Simulation summary

compound & space group & system & functional & remark & result \\
\hline
β-Ga2O3 & C2/m & Mg on Ga's site next to Zn on Ga's site, in its lowest form at each charge & r²SCAN & the spin is unsure; the supercell may bias an open shell's anisotropy; not checked against measurements & algebraically smallest eigenvalue of P$_{ij}$, the elastic dipole tensor, in the 0 charge state (positive if the crystal expands) 2.5 eV; P$_{2}$ (q = 0), elastic dipole tensor eigenvalue with P$_{1}$ ≤ P$_{2}$ ≤ P$_{3}$ (positive for expansion) 8.1 eV; highest principal component of the elastic dipole tensor, P$_{max}$ (charge state 0, positive for expansion of the host) 11.0 eV \\
VAl$_{3}$ & I4/mmm & D0₂₂, (010)[100] shear, other stress components relaxed & r²SCAN & - & strain normal to the shear plane at 21% shear strain 6.0 %; strain normal to the shear plane at 24.5% shear strain 8.3 %; strain normal to the shear plane at 28% shear strain 10.8 %; strain normal to the shear plane at 31.5% shear strain 14.0 % \\
clean Si(001)-2×1 & - & band of the wag of GeH2 bonded to Ge (mixed with the wag of H bonded to Ge and Si; the higher in wavenumber of 2 such; one mode per cell) at the reacting site after the step Ge2H6(g) → Ge2H5* + H* (at the two atoms of one dimer (bare Ge and bare Ge)), 2.4 nm² cell & r²SCAN+rVV10 & not checked against measurements; the product may have lower forms & per-cell infrared absorption intensity for light polarized normal to the surface 21 km/mol \\
AlN & - & $\mathrm{Sr_{Al}}$ center, Q = 0, S = 1/2, point group ~Cs & r²SCAN on HSE06 geometries & - & total spin-up minus spin-down population of the Al atoms -0.01 electrons; total spin-up minus spin-down population of the N atoms 0.95 electrons; total spin-up minus spin-down population of the Sr atoms 0.05 electrons \\
reaction Ru(cymene)(chd)* → Ru(cyclo[CH2CHCHCHCHCH])(cymene)* + H* on Ru(0001) precovered with 5.7 CO per nm² & - & 1.59 nm² cell, chd: 1,3-cyclohexadiene, cymene: p-cymene & harmonic transition-state theory on rev-vdW-DF2 & this method missed its lab check on clean surfaces' barriers; may be too fast, as any rise to the separated fragments isn't counted & log₁₀ of the forward rate constant k$_{f}$ (s⁻¹) at 200 °C 7.8; log₁₀ of the forward rate constant k$_{f}$ (s⁻¹) at 300 °C 8.8; log₁₀ of the forward rate constant k$_{f}$ (s⁻¹) at 400 °C 9.5 \\
amorphous gallium-zinc oxide (1:2 Ga:Zn) & - & H atom (of a hydroxyl; nearest O at 0.969 and 2.31 Å; its O has Zn at 2.08 Å (which has 4 O), Zn at 2.21 Å (3 O), Zn at 2.24 Å (5 O)) at interstitial H (charge -1; as a hydroxyl; nearest metals Zn at 2.3 Å, Zn at 2.4 Å, Zn at 2.6 Å, Zn at 2.7 Å and Ga at 3.0 Å) & r²SCAN & such values missed their lab check, which had only other elements; a learned potential made the glass; metals trap two of the electrons, and in HSE06 such forms are almost never as stable as charge +1; includes a lasting rearrangement of the glass & nuclear quadrupole coupling constant C_Q of ²H 0.297 MHz; asymmetry parameter η of the electric field gradient tensor 0.04 \\
SiHI$_{2}$(ads) on TiSi$_{2}$(111) (C54 phase, Si-terminated, precovered with CH$_{3}$ at 10.3 × 10¹⁴ cm⁻²) & - & slab area 1.36 × 10⁻¹⁴ cm² per cell & optB88-vdW//rev-vdW-DF2 & the same calculation in rev-vdW-DF2 missed its lab check on clean surfaces; the surface itself rearranges; includes a transfer of charge that depends on the cell, and is probably overstated; the layer has a lower arrangement that the search missed; may include a further rebuilding of the surface; it binds differently on the clean surface & E$_{ads}$ − E$_{ads}$(clean surface), positive if weaker 1.43 eV \\
Rh in place of one Co atom in the top plane of the Co/Si-terminated CoSi2(110) surface & - & - & RPBE on rescaled rev-vdW-DF2 geometries & the same calculation in rev-vdW-DF2 missed its lab check on pure metals & Rh-for-Co substitutional energy E$_{subst}$ (reference states: pure solid Rh, pure ferromagnetic solid Co) -0.84 eV; energy of segregation from the corresponding site 3.8 Å deep to this site (negative if favorable) -0.78 eV \\
α-Al$_{2}$O$_{3}$ & - & $\mathrm{Tc_{Al}}$ center, M$_{tot}$ = 1 μ_B at q = -1, M$_{tot}$ = 0 μ_B at q = -2 & HSE & a lower electronic state was found; such barriers missed their lab check, and real ones can be far lower & classical barrier for electron capture at charge state -1 (configuration-coordinate diagram) 0.00 eV; activation barrier for capture of an electron at charge -1, Marcus model 0.00 eV \\
gas-phase dissociative electron attachment e⁻ + InMe(NHtBu) → In(NHtBu)⁻ + CH3 & - & - & CCSD(T)//ωB97X-D3(BJ) & not checked against measurements & thermodynamic energy threshold E$_{thr}$ at 0 K 0.65 eV \\
wurtzite GaN & P63mc & Li on Ga's site next to O on N's site, net spin 1 μB at charge 0 and 0 μB at charge -1 & HSE & such barriers missed their lab check, and real ones can be far lower & classical barrier for electron capture at charge state 0 (configuration-coordinate diagram) 0.82 eV \\
a-SiO$_{2}$-coated a-InGaZnO$_{4}$ (model structure 2) & - & Si atom (bonded to 4 O at 1.58 to 1.72 Å; 2.9 Å from the defect's centre; 1.3 Å into the amorphous SiO2 from the interface) at an O vacancy (charge +2; 2.9 Å into the amorphous SiO2 from the interface) in a stack & HSE & one small model of the interface; includes a wider rearrangement of the stack; atoms move off their sites & IAO partial charge on Si in the ground state 1.81 e \\
single Co adatom on Cu(111) with Zn in a quarter of its top layer & - & - & r²SCAN+rVV10 & the added element's arrangement is assumed & shortest distance to an Cu atom at the most stable adsorption site 2.37 angstrom; adsorption height at the most stable site, measured from the clean surface's topmost atom 1.69 angstrom; Bader charge q in the most favorable site 0.20 e; magnitude of the adatom's Hirshfeld magnetic moment (spin only) at the lowest-energy site 2.11 μB \\
β-Si3N4(0001) with 6.0 NH2 and 6.0 NH per nm² & - & reaction N-Ta(NMe2)4* + NH3 + NH3 → N-Ta(NH2)(NMe2)3* + HNMe2 + NH3 (co-reactant's ligand exchange; following N-H* + Ta(NMe2)5 → N-Ta(NMe2)4* + HNMe2; the grafted Ta is bonded to one NH of the surface), 1.50 nm² cell & r²SCAN+rVV10 & this method missed its lab check on barriers & ΔE‡ relative to the adsorbed reactants 0.87 eV; TS energy relative to isolated reactants 0.38 eV; reverse activation energy relative to the adsorbed products 1.13 eV; overall barrier E$_{b}$ (biggest climb from any state to a downstream state, up to and including desorption) 0.87 eV \\
solid form of Ni(C$_{7}$H$_{18}$P$_{2}$)$_{2}$ containing the C$_{7}$H$_{18}$P$_{2}$ moiety (SMILES CP(C)CCCP(C)C) & - & molecular crystal, space group C2/c, Z = 2 in the primitive cell & rev-vdW-DF2 & - & density 1.281 g/cm³; length of the unique-axis lattice vector 9.628 angstrom \\
formation of NiH(PH$_{2}$)(CO)$_{3}$ from Ni(CO)$_{3}$ and PH$_{3}$ by gas-phase oxidative addition & - & - & r²SCAN-D4//ωB97X-D3(BJ) & the same calculation in ωB97M-V missed its lab check on activation energies; a far lower saddle may exist & 298 K enthalpy of the transition structure for elementary step 2 of 2 on the singlet PES relative to infinitely separated reactants 91.4 kJ/mol \\
decomposition of adsorbed WO$_{2}$ to adsorbed WO and adsorbed O on silicon-terminated tetragonal WSi$_{2}$(112) with 12.1 preadsorbed oxygen atoms per square nanometer & - & slab area 1.24 × 10⁻¹⁴ cm² per cell & rev-vdW-DF2 & this method missed its lab check on clean surfaces' barriers; the surface itself rearranges; the layer rearranges into a higher form than its reference, and a lower one may exist; may include a further rebuilding of the surface; no saddle, and the path may rise further & energy of the highest point on the proposed reaction path with respect to the isolated adsorbed products 0.70 eV \\
gaseous HfCl4(NH3) & - & name: amminetetrachlorohafnium & G0W0@ωB97X-D3(BJ)//ωB97X-D3(BJ) & not checked against measurements & binding energy of the occupied level numbered 1 from the HOMO, degenerate sets counted once 11.3 eV; binding energy of the occupied level numbered 2 from the HOMO, degenerate sets counted once 11.6 eV; binding energy of the occupied level numbered 3 from the HOMO, degenerate sets counted once 11.8 eV; binding energy of the occupied level numbered 4 from the HOMO, degenerate sets counted once 12.3 eV; binding energy of the occupied level numbered 5 from the HOMO, degenerate sets counted once 12.5 eV; binding energy of the occupied level numbered 6 from the HOMO, degenerate sets counted once 12.7 eV \\
Sb substituting for Si at the coincidence interface of Pnma NiSi(010) with Ta-terminated WC-type TaN(0001) & - & one solute atom per 1.42 nm², matched at 5:19 surface cells, rotated by 7.4°, TaN strained by 3.5% and -3% & RPBE & the same calculation in r2SCAN missed its lab check; an idealized interface, with no sites tried inside the TaN; the conductor would break within itself first & change in Griffith work of interfacial separation per solute atom (Rice-Wang, negative if embrittling), solute on the NiSi fracture surface -1.58 eV \\
TiAl & P4/mmm & L1_0 structure, equibiaxial tension in the (100) plane, stress-free along the normal & r²SCAN & run without spin, though a magnetic state lies lower at the highest stress & bond distance r_Ti–Al (bond with the largest elongation, ε$_{biaxial}$ = 9%) 3.098 angstrom; bond distance r_Ti–Al (bond with the largest elongation, ε$_{biaxial}$ = 10%) 3.126 angstrom; bond distance r_Ti–Al (bond with the largest elongation, ε$_{biaxial}$ = 10.5%) 3.140 angstrom; bond distance r_Ti–Al (bond with the largest elongation, ε$_{biaxial}$ = 11%) 3.154 angstrom; bond distance r_Ti–Al (bond with the largest elongation, ε$_{biaxial}$ = 12%) 3.183 angstrom \\
amorphous Ga-Zn oxide (Ga:Zn = 5:1) & - & Ga atom (neighbours O at 1.83, 1.83, 1.84 and 1.85 Å; nearest metal Ga at 3.03 Å; 2.19 Å from the defect) at an O vacancy (charge +2; the missing O was bonded to 3 Ga; nearest metals Ga at 2.0 Å, Ga at 2.2 Å, Ga at 2.2 Å, Ga at 3.1 Å and Ga at 3.6 Å) & r²SCAN & such values missed their lab check; a learned potential made the glass & ⁷¹Ga quadrupolar coupling constant C_Q 19.8 MHz; asymmetry parameter η of the electric field gradient tensor 0.26 \\
m-ZrO$_{2}$ & - & nearest-neighbor $\mathrm{C_{O}}$–$\mathrm{Ga_{Zr}}$ pair, charge +2, spin 1/2, on the O site with 3 Zr at a mean 2.09 Å, about C1 symmetry, nucleus: Zr with 6 O at 2.02 to 2.28 Å and 1 C at 2.68 Å, 2.68 Å from the atom with the most spin & HSE & the isotropic part is numerically unsure by about 3 MHz; the isotropic part lacks core polarization & smallest-magnitude principal value of the ⁹¹Zr hyperfine tensor 4.17 MHz; intermediate-magnitude principal value of the ⁹¹Zr hyperfine tensor 12.0 MHz; A(⁹¹Zr) principal value (largest in magnitude) -16.8 MHz \\
gaseous InH3(AsH3) & - & name: (arsine)trihydridoindium & ωB97M-V//ωB97X-D3(BJ) & not checked against measurements & electron affinity (adiabatic, anion rearranged) 0.57 eV; vertical detachment energy of the isomerized anion 2.41 eV \\
zinc-blende ZnS(110), with one H2S for each top Zn, a third of them split into SH and H & - & N atom (in NH4, which has no bond to the surface; bonded to 4 H; donating 3 H bonds to S) of reacted NH3 (turned into NH4 (with H from the slab, with no bond to the surface)), coverage 0.82 per nm² & r²SCAN ΔSCF on r²SCAN+rVV10 geometries & not checked against measurements; the surface is metastable, as it has a lower form; other products may be lower & N 1s XPS peak shift in binding energy, referenced to N with 3 bonded H neighbours in NH$_{3}$ vapour 1.58 eV; N 1s binding-energy shift excluding final-state relaxation, relative to N coordinated to 3 H in gaseous NH$_{3}$ 3.94 eV; screening contribution to the N 1s binding energy shift with respect to N bound to 3 H atoms in gaseous NH$_{3}$ -2.36 eV \\
ferroelectric o-phase (Pca21) HfO$_{2}$ (001) layer between two grounded Ti-terminated TiN (111) contacts & - & 8 cation planes thick, rock-salt TiN strained to fit the film, abrupt single-domain model, polarization counted from cubic fluorite, with 1/2 O added for each outermost cation at its top interface, polarized toward the top interface, planes counted from the interface that the polarization points away from & r²SCAN+rVV10 & not checked against measurements & cation–anion polar displacement along the film normal in cation plane 8 0.02 angstrom \\
a-InGaZnO (In:Ga:Zn = 3:2:1) & - & O atom (bonded to 3 In and 1 Ga; 3.44 Å from the defect) at interstitial H (charge +1; as a hydroxyl; nearest metals Zn at 2.4 Å, In at 2.6 Å, Zn at 2.8 Å, Ga at 3.2 Å and Ga at 3.4 Å) & LAK on r²SCAN geometries & such values missed their lab check; a learned potential made the glass & C_Q(¹⁷O) -2.36 MHz \\
interstitial H in amorphous In-Hf oxide (In:Hf = 5:1) & - & 155-atom sample no. 1 & DD-PBE0 + transition-state theory with r²SCAN prefactors & a learned potential made the glass; the activation energy is too high, to judge by measurements on In-Ga-Zn oxides & activation energy of the defect's diffusivity at charge +1, 100 to 400 °C 1.28 eV; log10 D$_{0}$ (cm²/s), q = +1, 100–400 °C -1.3 \\
4H-SiC & P63mc & P on C's site next to P on Si's site, 4H polytype, charge +1, spin 1/2, on the hexagonal site of C and the quasi-cubic site of Si, about Cs symmetry, nucleus: Si with 4 C at 1.87 to 1.91 Å, 3.11 Å from the atom with the most spin, mean of 2 alike & HSE & this charge is never the stable one; rough, as it's sensitive to the k-mesh; the isotropic part lacks core polarization & ²⁹Si HFC A$_{xx}$ (principal value of smallest magnitude) -15.5 MHz; ²⁹Si hyperfine parameter A$_{2}$ (principal values ordered by magnitude) -15.8 MHz; largest-magnitude principal component of A(²⁹Si) -19.3 MHz \\
Ta & Im-3m & random substitution of tantalum by rhenium, mean over directions with stationary atoms, 12.0 defects for every 100 sites of the host lattice & r²SCAN + Kubo-Greenwood on PBEsol geometries & - & ρ$_{res}$ 11.6 μΩ·cm; concentration-normalised residual resistivity of the defects 0.97 μΩ cm per % of sites \\
CCHCHCHC adsorbed on Al/Ru-terminated RuAl(110) & - & - & RPBE//rev-vdW-DF2 & the same calculation in rev-vdW-DF2 missed its lab check & formation energy referenced to gas-phase CH$_{4}$ and H$_{2}$ 6.08 eV \\
monoclinic HfO$_{2}$ & P2$_{1}$/c & nearest-neighbor $\mathrm{C_{O}}$–$\mathrm{V_{O}}$ pair, at O sites with 4 Hf neighbors (average 2.20 Å) and 3 Hf neighbors (average 2.08 Å), spin moment 0 μB in the 0 charge state and 1 μB in the -1 charge state & DD-r²SCAN & such values missed their lab check & ΔE$_{rel}$ at q = 0, initial geometry q = -1 1.12 eV; Huang–Rhys factor S for relaxation in charge state 0 from the geometry of charge state -1 36; effective phonon energy at charge 0, 0/-1 configuration coordinate 25 meV; ΔE$_{rel}$ at q = -1, initial geometry q = 0 1.06 eV; Huang–Rhys factor S for relaxation in charge state -1 from the geometry of charge state 0 35; effective phonon energy at charge -1, 0/-1 configuration coordinate 25 meV \\
clean (110) surface of molybdenum & - & gain peak (mostly the antisymmetric deformation of CH3 bonded to three Mo) in the infrared difference spectrum (after less before, reacting groups only, field normal to the surface, 20 cm-1 line width) of the step AlMe3 → AlMe2* + Me*, computational cell 1.1 nm² in area & r²SCAN+rVV10 & such values missed their lab check in r2SCAN+rVV10; the product may have lower forms & harmonic normal-mode frequency 1307 1/cm \\